Calculated properties

ordered SnS$_{0.5}$Se$_{0.5}$ (space group Pmn2$_{1}$)
functional: DFT-PBE
volume: 27 Å³ per atom

ordered TlGaSe$_{0.5}$Te$_{0.25}$S$_{1.25}$ (space group Pm)
functional: PET-OMAD-S (machine-learned potential)
volume: 25 Å³ per atom

TaGe$_{2}$Sb (space group R3m)
functional: DFT-PBEsol
volume: 20 Å³ per atom

AgCuNiSn (space group Pmn2$_{1}$)
functional: DFT-PBE
volume: 15 Å³ per atom